DD-PBE0 on HSE06 geometries gives silicon at the hafnium position in m-HfO2 (charge +1, spin 1/2, about C1 symmetry, nucleus: Si with 5 O at 1.71 to 1.88 Å, part of the defect, 2.76 Å from the atom with the most spin) a net spin on the atom (in its Voronoi cell) of -0.007 electrons. r2SCAN+rVV10 gives CF4 adsorbed on the bare a-InGaZnO4 surface (a = amorphous) (coverage 0.86 per nm², intact) (remark: one small patch, and a learned potential made the glass) a net Bader charge on the adsorbate of -0.04 e and a vacuum level shift on adsorption of -0.12 eV. transition-state theory on rev-vdW-DF2//r2SCAN+rVV10 gives (2,4-dimethylpentadienyl)(ethylcyclopentadienyl)ruthenium adsorbed on a full inhibitor layer of bis(dimethylamino)dimethylsilane (bound by SiMe2(NMe2)2 → SiC6H17N2* + ½ H2; 1.9 per nm²), less one molecule per cell, on clean Ru(0001) surface (1.57 nm² cell) (remark: not checked against measurements; with estimated vibrations) a Arrhenius activation energy of molecular desorption (250 °C) of 0.97 eV, a log10 of the rate constant of molecular desorption in s⁻¹ (150 °C) of 7.3, a log10 of the rate constant of molecular desorption in s⁻¹ (250 °C) of 9.6 and a log10 of the rate constant of molecular desorption in s⁻¹ (350 °C) of 11.0. r2SCAN meta-GGA gives interstitial F in alpha-quartz SiO2 in P3221 (charge -1, atom: O with 2 Si at 1.58 to 1.73 Å, 3.4 Å from the defect) a Bader charge of O (ground state) of -1.60 e and a change in the Bader charge of O (from the perfect crystal) of 0.02 e. r2SCAN on PBEsol geometries predicts that V solute substituting for Mo at the edge dislocation with Burgers vector 1/2⟨111⟩ in Mo in No. 229 (Burgers vector 1/2⟨111⟩, line along ⟨112⟩, glide plane (110), one defect per 7.7 Å of line) (remark: this method missed its lab check in other metals) has a binding energy to the dislocation (positive if they attract) of 0.31 eV. HSE06 hybrid DFT gives a nickel interstitial defect in monoclinic ZrO2 (with the pure elements as reservoirs) (remark: a lower state may be missing; a hybrid suits this metal reservoir poorly; not checked against measurements) a formation energy with Fermi level in mid gap of 0.80 eV, a most stable charge with Fermi level in mid gap of 2 e, a formation energy with Fermi level at valence band top (charge +3) of -5.00 eV, a formation energy with Fermi level at valence band top (charge +2) of -4.47 eV, a formation energy with Fermi level at valence band top (charge +1) of -1.65 eV and a formation energy with Fermi level at valence band top (charge 0) of 2.79 eV.